Calculated properties

We ran DFT (PBEsol) on monoclinic BaMg2Si2O7 in C2/c (+4.5% biaxial strain in the (001) plane) and found that its total energy per atom referenced to zero strain is 9.771 meV/atom and its average in-plane stress (tensile positive) is 1.709 GPa.

When NaMnPO5 in P-1 (+3% shear strain between [001] and [010]) is calculated with PET-OMat-S (machine-learned potential), the total energy per atom referenced to zero strain is 0.957 meV/atom and the shear stress is 0.952 GPa.

We ran DFT (r2SCAN) on YScN2 in C2/m (-1.5% uniaxial strain along [010]) and found that its total energy per atom referenced to zero strain is 3.276 meV/atom and its uniaxial normal stress (compression negative) is -5.180 GPa.

We ran PET-OMAD-S+D3(BJ) (machine-learned potential) on triclinic C16H24Cl2N2O4 in P-1 (+2% biaxial strain in the (001) plane, other dimensions held) and found that its total energy per atom referenced to zero strain is 0.534 meV/atom and its average in-plane stress (tensile positive) is 0.490 GPa.

We ran PET-OMat-S (machine-learned potential) on D023 Pd3In (-0.5% biaxial strain in the (001) plane) and found that its total energy per atom referenced to zero strain is 0.294 meV/atom and its average in-plane stress (tensile positive) is -0.577 GPa.

We ran Stillinger-Weber (force field) on trigonal Zn7HgSe7Te in P3m1 (+2% uniaxial strain along [0001], other dimensions held) and found that its total energy per atom referenced to zero strain is 2.961 meV/atom and its uniaxial normal stress (compression negative) is 1.990 GPa.

When triclinic Zn3CdGa2N2O4 in P1 (+0.75% uniaxial strain along [100]) is calculated with PET-MAD-S 1.6 (machine-learned potential), the total energy per atom referenced to zero strain is 0.417 meV/atom and the uniaxial normal stress (compression negative) is 1.478 GPa.

We ran PET-OMat-S (machine-learned potential) on tetragonal LaBiS in P4/nmm (-2.4% biaxial strain in the (001) plane) and found that its total energy per atom referenced to zero strain is 18.97 meV/atom and its average in-plane stress (tensile positive) is -4.706 GPa.